r²SCAN+U shifted to the HSE06 gap predicts that V2TiLi3O6 in P-1 has a theoretical absorption onset relative to the band gap of 0.10 eV, a direct optical absorption onset E_onset at 10 μm⁻¹ of 1.78 eV and a η_max of an ideal 0.5 μm thick solar cell (direct transitions only) of 27.1 %.
r2SCAN predicts that Ta3ZrMg2N6 in C2/m has a Bader partial charge averaged over Mg sites of 1.73 e, a Bader partial charge averaged over Zr sites of 2.12 e, a Bader partial charge averaged over Ta sites of 2.08 e and a Bader partial charge averaged over N sites of -1.97 e.
r²SCAN+rVV10 predicts that PaHo3K3S8 in R-3m has a formation enthalpy of -2.13 eV per atom.
r2SCAN gives Zr6CN5 in C2/m an elastic modulus c46 of 31.2 GPa.
r2SCAN gives AlFe2YC in Cmcm a size of the Al NMR quadrupolar coupling CQ of 8.12 MHz, a highest NQR transition frequency for Al of 2.21 MHz, a Vzz(C) of -2.39 ×10²¹ V/m² and an EFG asymmetry parameter η at the C site of 0.16.
r2SCAN predicts that RhAu2Zn2 in Cmmm has a formation enthalpy of -0.30 eV per atom.
r2SCAN predicts that AlZn4Ag4 in I4/mmm has a Bader partial charge averaged over Ag sites of -0.43 e, a Bader partial charge averaged over Zn sites of 0.14 e and a Bader partial charge averaged over Al sites of 1.19 e.
r²SCAN+rVV10 gives C6H10N2O2 in P-1 an effective mass of holes at an angle of 11° to [1−1−1] of 1.5 mₑ, an effective mass of holes at an angle of 21° to [111] of 4.3 mₑ and an effective mass of holes at an angle of 13° to [01−1] of 35 mₑ.